Calculated properties

According to PBEsol on HSE06 geometries, a Si substitutional on Hf adjacent to a C substitutional on O in HfO₂ (Pca2₁, orthorhombic) (charge -1, spin 1/2, on the O site with 4 Hf at a mean 2.18 Å, about C1 symmetry, nucleus: O with 4 Hf at 2.11 to 2.29 Å, 2.75 Å from the atom with the most spin) (remark: this charge is never the stable one; the electron may be partly the host's own) has an isotropic ¹⁷O HFCC of -10.4 MHz, a ¹⁷O anisotropic hfi parameter (A∥ − a)/2 of -4.86 MHz and a net spin within the atom's Voronoi cell of 0.037 electrons.
At the r2SCAN+rVV10 level, the band of the C-H stretch of CH bonded to two C and Ru (5 modes per cell) at the reacting site after the step RuCp2 → Ru(C5H5)* + C5H5* on bare Cu(111) surface (lateral cell size 0.9 nm²) (remark: not checked against measurements; the product may have lower forms) shows an integrated IR absorption intensity per cell, polarised along the surface normal of 1.7 km/mol.
At the RPBE//rev-vdW-DF2 level, the formation of CH₂OH* and H* from CH₃OH* on the Ru(0001) slab with Cp preadsorbed at a surface density of 1.3 nm⁻² (simulation cell of 1.59 nm² in the surface plane) (remark: not checked against measurements) shows a reaction energy at infinite separation of the adsorbed species of 0.04 eV.
According to r2SCAN, C on O's site next to Si on Zr's site in monoclinic ZrO2 (P21/c) (in its lowest form at each charge) (remark: not checked against measurements) has a lowest diagonal component of the elastic dipole tensor in its principal axes, for charge state +2 and a Fermi level at the valence band edge (positive if it swells the crystal) of -8.9 eV, a median eigenvalue of Pij for q = +2 and EF = Ev (positive = lattice expansion) of -3.9 eV and a highest elastic dipole principal value for the defect with charge +2, Fermi level at the top of the valence band (expansion positive) of 3.8 eV.
At the r2SCAN+rVV10 level, the etch step (*Si)SiCl3 + *Si-Cl → *Si-*Si + SiCl4(g), where the two that stay were already bonded before the step (SiCl4 leaving, with a neighbour's Cl; once the site has reacted with 2 Cl2; Ge in place of one of the site's Si neighbours) on Si(100)-(2×1), with one Cl on each dimer atom (1.18 nm² cell) (remark: not checked against measurements; includes the strain of a crowded layer; other bonds change too) shows a ΔEr for forming the adsorbed products, before they desorb of -1.16 eV.
According to r2SCAN ΔSCF on r2SCAN+rVV10 geometries, an In atom (bonded to 3 N, and to O of the surface) of intact adsorbed In(NMe2)3 on hydroxylated α-Al₂O₃(0001) (15.3 bridging OH/nm²) (adsorbed at a surface density of 0.73 × 10¹⁴ per cm²) (remark: not checked against measurements) has a core-level In 3d5/2 binding-energy shift (relative to In bonded to 3 N in gaseous In(NMe2)3) of -1.00 eV, an initial-state part of the In 3d5/2 shift (relative to In bonded to 3 N in gaseous In(NMe2)3) of -0.28 eV and a final-state (screening) part of the In 3d5/2 shift (relative to In bonded to 3 N in gaseous In(NMe2)3) of -0.72 eV.
At the ωB97X-D3(BJ) level, the gas-phase protolysis RuOClF3 + HCl → RuOCl2F2 + HF shows a Ru–F interatomic distance for the bond that reacts in the first reactant of 1.84 angstrom, a BO_Mayer(Ru–F) of the reacting bond in reactant 1 of 0.82, a Hirshfeld charge of Ru in the first reactant of 0.91 e, a second reactant's reacting H–Cl bond length of 1.28 angstrom and a Mayer bond order of the second reactant's reacting hydrogen–chlorine bond of 0.99.
According to transition-state theory on HSE06-D3(BJ)//r2SCAN+rVV10, the etch step (*O)2Si(OH)2 + HF(g) + H2O(g) → (*O)SiF(OH)2 + *OH + H2O(g) (HF breaking the Si-O back bond, with H2O as the proton's relay) on amorphous SiO2 with 4.1 OH per nm² (at a site where one Si atom starts bonded to O at 1.60, O at 1.63, O at 1.64, O at 1.64 Å, 1.45 nm² cell) (remark: r2SCAN+rVV10 missed its lab check on barriers; one patch of a glass that a learned potential made; one site of one small amorphous model; the surface is metastable, as it has a lower form) has a log10 of the unimolecular rate constant in s⁻¹ at 25 °C, adsorbed state to transition state of -6.1, a log10 of the unimolecular rate constant in s⁻¹ at 250 °C, adsorbed state to transition state of 1.4 and a log10 of the unimolecular rate constant in s⁻¹ at 600 °C, adsorbed state to transition state of 5.3.
According to transition-state theory on rev-vdW-DF2//r2SCAN+rVV10, the reaction GeH3SiH3(g) + H* → SiH3* + GeH4(g) (exchange with a surface group; the molecule's Si atom gives one of its own H atoms to the leaving group, and takes the surface's) at a surface Ge atom next to Si on H-terminated Si(001)-(2×1) (periodic cell with a 2.36 nm² cross section) (remark: not checked against measurements) has a common logarithm of the rate coefficient in s⁻¹ for reaction from the adsorbed state at T = 800 °C of 4.9 and a common logarithm of the rate coefficient in s⁻¹ for reaction from the adsorbed state at T = 1000 °C of 6.2.
At the HSE06 level, an O vacancy near the SiO₂ interface on the polar faces of 4H-SiC (model 3) (4.4 Å deep in a-SiO₂ on C-face 4H-SiC (0001̄), interface 2, 2 Si neighbours) (remark: one site in one model; one charge is only metastable; this method missed its lab check; includes rebonding) shows a vertical (+1 → 0) level relative to the valence band maximum of 4H-SiC of 3.53 eV, a relaxation energy after the vertical transition from charge +1 to 0 of 5.00 eV and a ΔQ (+1/0) of 8.3 amu^½ Å.
According to LDA, the polar o-phase of Hf₀.₅Zr₀.₅O₂ (Pca2₁) (polar-phase (011) in-plane lattice, ε∥ = -2%, this phase in its lowest-energy epitaxial orientation, single quasirandom Hf₁₆Zr₁₆O₆₄ supercell) (remark: not checked against measurements) has a short lattice constant of the pseudocubic cell of 5.006 angstrom, a second-longest pseudocubic lattice parameter of 5.007 angstrom and a largest of the three pseudocubic cell lengths of 5.094 angstrom.
At the r2SCAN+rVV10 level, a shorted ferroelectric capacitor with P4mm KNbO₃(001) meeting the terminal Rh plane of RhAl(001) at both interfaces (16 cation planes thick, ending in NbO2 below and KO above, CsCl-type RhAl strained to fit the film, abrupt single-domain model, polarized toward the top interface, reached by spontaneous reversal from the opposite polarity, planes counted from the interface that the polarization points away from) (remark: not checked against measurements; the electrode is strained by up to 5.6%) shows a Fermi-level density of states of cation layer 7 of 0.0018 per eV per cation, a Fermi-level density of states of cation layer 8 of 4.6e-05 per eV per cation, a Fermi-level density of states of cation layer 9 of 0.0035 per eV per cation, a Fermi-level density of states of cation layer 10 of 8.9e-05 per eV per cation, a Fermi-level density of states of cation layer 11 of 0.0071 per eV per cation and a Fermi-level density of states of cation layer 12 of 0.00020 per eV per cation.
According to HISS + one-dimensional multiphonon theory with HSE06 coupling, N on O's site in ZrSiO4 (I41/amd) (net spin 0 μB at charge +1 and 1 μB at charge 0) (remark: one charge is never the lowest (negative U); the same atoms are lower as another defect; a lower electronic state was found; the carrier changes its orbital on the way; one vibration describes it poorly; other routes probably dominate; such values missed their lab check badly, and real capture can be far faster) has a hole capture cross section by direct multiphonon emission at room temperature for the defect in charge state 0 of 8.4e-18 cm².
At the r2SCAN+rVV10 level, perovskite SrHfO3 with 1 Na for Sr and 1 F for O in 8 formula units (lowest arrangement found, stress-free, space group Pm) (remark: not checked against measurements) shows a mean Sr–X distance (X = bonded atom) of 2.676 angstrom, a minimum first-shell bond length R_min of Sr of 2.490 angstrom, a Sr effective coordination number of 8.2, a maximum displacement of strontium atoms from their ideal sites of 0.22 angstrom, a mean Na–X distance (X = bonded atom) of 2.639 angstrom and a minimum first-shell bond length R_min of Na of 2.453 angstrom.
According to r2SCAN ΔSCF, an Y substitutional on Hf adjacent to a W substitutional on Hf in HfO₄Zr (Pc, monoclinic) (polar orthorhombic phase, Hf and Zr in alternate (001) planes, charge +1, atom: Y with 7 O at 2.15 to 2.40 Å, part of the defect) (remark: such values missed their lab check, which had only other elements) has an Y 3d BE shift referenced to the yttrium-on-hafnium defect with charge -1 of 0.42 eV, an initial-state contribution to the Y 3d core-level shift relative to substitutional Y on the Hf site in charge state -1 of 0.42 eV and a final-state contribution to the Y 3d core-level shift relative to Y on the Hf site in charge state -1 of 0.00 eV.
At the HSE06 level, a Cr substitutional on La in hexagonal La₂O₃ (total spin moment of 5 μB in the -2 charge state and 4 μB in the -3 charge state) (remark: one charge is never the lowest (negative U); the spin is unsure; it has rearranged away from the named sites) shows a trap level Et − Ev (-2/-3) of 4.73 eV and a trap depth Ec − Et (-2/-3) of 0.51 eV.
At the LDA level, Be-substituted polar orthorhombic Hf₀.₅Zr₀.₅O₂ with Be on 3.12% of cation sites and 1.56% of the O sites vacant to compensate it ((111) epitaxial film, biaxial strain of -2%, alloy modelled by one Zr₁₆Hf₁₅BeO₆₃ SQS, spatially uniform switching where the spacer layers turn polar and the polar layers turn into spacers) (remark: not checked against measurements) shows a barrier height for polarization switching of 39.1 meV per formula unit, an energy offset of the reversed-polarization state from the starting state, without dopant migration of 19.0 meV per formula unit and a spontaneous polarization Ps (half the switched charge along c) of 54.4 μC/cm2.
According to r2SCAN with HSE06 band edges, a Ba substitutional on Al in YAG (Al₅O₁₂Y₃) (substituting at Wyckoff site 24d with 4 O around it at a mean 1.77 Å, best-case growth environment for doping, Ba and Al chemical potentials -5.18 and -6.85 eV versus their elemental reservoirs) (remark: a lower state may be missing; not converged with the cell's size; an unsure finite-size correction; not checked against measurements) has a formation energy at the VBM for charge state +3 of 3.37 eV.
At the ωB97X-D3(BJ) level, the exchange reaction GaF₃(g) + SiH₂I₂(g) → GaF₂I(g) + SiH₂FI(g) shows a ΔS‡(298 K, 1 bar) relative to separated reactants on the singlet surface of -163.8 J/(mol K) and a ΔE_ZPE (singlet TS minus separated reactants) of 3.5 kJ mol⁻¹.
According to HSE06 on r2SCAN geometries, an O atom (bonded to 2 In and 2 Zn; 2.73 Å from the defect) at an O vacancy holding two H (charge 0; as two H on metals; the missing O was bonded to 1 In and 3 Zn; nearest metals Zn at 1.8 Å, In at 1.9 Å, Zn at 2.0 Å, Zn at 3.2 Å and Zn at 3.2 Å) in amorphous InGaZnO₄ with a low mass density of 4.75 g cm⁻³ (remark: such values missed their lab check; a learned potential made the glass; includes a lasting rearrangement of the glass) has a ¹⁷O quadrupolar coupling constant C_Q of -2.05 MHz.
According to DLPNO-CCSD(T)/CBS//B3LYP-D4 plus ωB97M-V/SMD solvation, scission of the Si–P linkage in SiF₃–PH₂ (cluster representing Si:P) by the HF₂⁻ anion in water (associative pathway, 3 additional explicit waters, etchant concentration 1 mol/L) (remark: this method missed its lab check) has a free energy of the product complex with respect to the isolated reactants at 25 °C of -125.4 kJ mol⁻¹.
According to RPBE, the Ti-terminated C49 TiSi2(010) / 8 Cl atoms per nm² / Si2-terminated C49 TiSi2(010) junction (stack given from the bottom upwards, close-packed rows aligned) (remark: the same calculation in r2SCAN missed its lab check; an idealized interface; a small or negative work is unsure) has a work of separation along the weakest cleavage plane of 0.02 J/m^2.
According to RPBE ΔSCF on r2SCAN+rVV10 geometries, a surface Ti atom (bonded to 5 N and H, and to C of the adsorbate; 0.1 Å below the adsorbate-free surface's top heavy atom) beside the adsorbed product of the step AlMe2* → AlMe* + Me* (earlier: AlMe3 monomer dissociates at its bond to Me) on bare TiN (100) substrate (adsorbed at a surface density of 0.86 × 10¹⁴ per cm²) (remark: its lab check passed, but had no case like this; the program warned about the relaxation's electronic state; the product may have lower forms) has a Ti 2p3/2 CLS relative to the substrate component of 0.17 eV.
At the HISS level, Co on Ga's site in beta-Ga2O3 (C2/m) (on the Ga site with 6 O neighbours at a mean 2.00 Å, net spin 0 μB at charge 0 and 1 μB at charge -1, in a metastable form at charge -1) (remark: the spin is unsure; a lower electronic state was found) shows a ΔQ (0/-1) of 2.04 amu^½ Å and a maximum atomic displacement between charge states 0 and -1 of 0.20 angstrom.